- SnFe$_{4}$Y$_{2}$Si$_{3}$ [Amm2, orthorhombic]: HSE06 average DOS within approximately ±0.2 eV of the Fermi level 0.241 states/eV per atom, spin polarization around the Fermi energy -23.78 %, max. atomic spin moment m$_{s}$ 3.091 μB
- ThCdNAs [R-3m]: HISS theoretical E$_{g}$ 1.4 eV
- BiSc$_{3}$SeTe$_{5}$ [Cm, monoclinic], (100) in-plane biaxial strain of +2%, no out-of-plane cell relaxation: r2SCAN+rVV10 mean nearest-neighbour distance 2.889 Å, distance from selenium to the closest atom in its first coordination shell 2.869 Å, maximum distance from Se to its first-shell neighbors 3.378 Å
- TiAl5 [R-3c]: HISS theoretical E$_{g}$ 0.0 eV
- K$_{2}$GeClBr$_{3}$ [Immm, orthorhombic]: BEEF-vdW (remark: without LO-TO splitting) top zone-centre optical mode 123 cm^-1
- BiZrSe [Immm, orthorhombic]: HSE06 average DOS within approximately ±0.2 eV of the Fermi level 0.158 states/eV per atom
- Ag$_{2}$RbH$_{3}$ [Immm, orthorhombic]: LMBJ direction-averaged hole mass m$_{h}$ (harmonic mean) 0.697 mₑ
- Al$_{5}$AgCu$_{4}$ [P4/mmm, tetragonal]: r2SCAN+rVV10 theoretical E$_{g}$ 0.0 eV
- AgZrHf$_{2}$ [P4/mmm, tetragonal]: PBEsol V/N 20 Å3/atom
- TiV2CN2 [I4mm]: r²SCAN formation energy per atom -1.2 eV per atom
- Co$_{2}$MnMg [P4/mmm, tetragonal], (001) in-plane biaxial strain of -2.25%, no out-of-plane cell relaxation: HSE03 (remark: doubtful: it relaxed to a cell whose proportions differ from the given one's by over 8%) softest optical mode frequency at q = 0 (negative if unstable) 127.4 cm^-1
- SnAg$_{4}$Au [C2/m, monoclinic]: r²SCAN (remark: without LO-TO splitting) top zone-centre optical mode 143 cm^-1